Simulation summary

Formula, Symmetry, Case, Functional, Terbium vacancy energy E_vac with the random-phase approximation (RPA) correction [eV]
TbPt₂Be₂, #139, neutral vacancy on the Tb sublattice, r2SCAN with the RPA's correction, 4.49